NaMn2ScO4 in R-3m | r2SCAN+U | atomic volume: 12.4 Å³/atom